Computed values

We ran BLYP on MoCuAl [Fmmm] (on the lattice of RuCuAl) and found that its density of states within about 0.2 eV of the Fermi level is 0.578 states/eV per atom.
We ran DFT (PBEsol) on LiSrBa [I4mm, #107] and found that its density of states within about 0.2 eV of the Fermi level is 1.258 states/eV per atom, its shear modulus (Hill average) is 7.24 GPa, its Young's modulus (Hill average) is 17.78 GPa, its elastic constant C11 is 17.42 GPa, its elastic constant C12 is 6.67 GPa and its elastic constant C13 is 7.59 GPa.
When ordered Sn0.25Si0.75 [Cmcm, #63] is calculated with r2SCAN meta-GGA, the density of states within about 0.2 eV of the Fermi level is 0.102 states/eV per atom.
We ran WC on platinum (Pt) and found that its density of states within about 0.2 eV of the Fermi level is 1.808 states/eV per atom, its mean Fermi velocity is 4.275 10⁵ m/s, its Drude plasma energy (mean over directions) is 8.772 eV and its resistivity times mean free path, ρλ (mean over directions) is 3.477 10⁻¹⁶ Ω m². Experiment gives it a plasma energy of 5.15 eV (fcc, optical).